DFT results

[r2SCAN+SOC] hexagonal Nb₄WC₂N₃ (P6̄m2), Hf on the W site, 1-in-4 replacement: electronic density of states near the Fermi level (within about 0.4 eV) = 0.344 states/eV per atom
[DFT-HSE06] rhombohedral Zr₃Ag₃S₈ (zirconium silver sulfide) (R3̄m), In on the Ag site (6-fold site), 1-in-6 replacement: electronic density of states near the Fermi level (within about 0.4 eV) = 0.003 states/eV per atom
[DFT-r2SCAN] hexagonal intermetallic Y₂HfZrZn₁₂ (P6̄m2): electronic density of states near the Fermi level (within about 0.4 eV) = 0.405 states/eV per atom, ΔE_mix vs. P6̄m2 YZrZn₆ and P6̄m2 YHfZn₆ = 0.008 meV/atom
[r2SCAN+SOC] hexagonal intermetallic Sr₅Al₅Sn (P6̄m2), Pb on the Al site (3-fold site), 1-in-20 replacement: electronic density of states near the Fermi level (within about 0.4 eV) = 0.322 states/eV per atom
[DFT-HSE06] Mo4NiCuAl10 (Pmmm): electronic density of states near the Fermi level (within about 0.4 eV) = 0.257 states/eV per atom
[MVS] tetragonal YNi₄P₂ (yttrium nickel phosphide) (P4₂/mnm): electronic density of states near the Fermi level (within about 0.4 eV) = 0.719 states/eV per atom
[SOGGA] tetragonal CaLa₄Te₅ (calcium lanthanum telluride) (I4/m), neutral C at an interstitial site, 30-site supercell: electronic density of states near the Fermi level (within about 0.4 eV) = 0.501 states/eV per atom
[r2SCAN+rVV10] YCo2Ge2 (Cmme), Al substituting for Co (5-fold site), 1 in 12: electronic density of states near the Fermi level (within about 0.4 eV) = 0.594 states/eV per atom
[DFT-r2SCAN] A15 Mo₃Ge, Hf on the Mo site, 1-in-24 replacement: electronic density of states near the Fermi level (within about 0.4 eV) = 0.472 states/eV per atom
[HSE12s] tetragonal intermetallic NbPt₆Sn (P4/mmm), neutral Pt-on-Nb antisite defect, 32-site supercell: electronic density of states near the Fermi level (within about 0.4 eV) = 0.369 states/eV per atom
[DFT-r2SCAN] TiHf4NbC6 (P3m1), O substituting for C (site 1 of 6), 1 in 24: electronic density of states near the Fermi level (within about 0.4 eV) = 0.186 states/eV per atom
[AM05] tetragonal intermetallic NbNiAl₂ (I4̄m2), Cd on the Al site (site 2 of 2), 25% Cd substitution: electronic density of states near the Fermi level (within about 0.4 eV) = 0.753 states/eV per atom
[DFT-HSE06] Sn6Ge14As (Cm), close pair: electronic density of states near the Fermi level (within about 0.4 eV) = 0.077 states/eV per atom
[MS-PBEl] hexagonal Ni₂Ge (nickel germanide) (P6₃/mmc), Cr on the Ge site, 8.33% Cr substitution: electronic density of states near the Fermi level (within about 0.4 eV) = 0.609 states/eV per atom, near-EF spin polarization = 5.31 %, total magnetization of the cell = 3.688 μB, max. atomic spin moment ms = 2.984 μB
[HSE03] Ni₂TeSe₃, neutral Ni vacancy (next to 4 Se and 2 Te) in a sheet, 36-site supercell: electronic density of states near the Fermi level (within about 0.4 eV) = 0.313 states/eV per atom
[DFT-PBEsol] Cu4Ag2PdIn3Sn2 (Pm): electronic density of states near the Fermi level (within about 0.4 eV) = 0.367 states/eV per atom